Simulation summary

CsBa₂PI₂ [P-6m2] (strained +3.38% in shear between [0001] and [11-20]) was studied in MACE-MPA-0 (machine-learned potential), where its lowest Γ-point phonon frequency excluding acoustic modes (imaginary reported as negative) equals 26.12 cm-1.